- NaCuCd4In2S8 in Amm2: WC electron effective mass 0.09 electron masses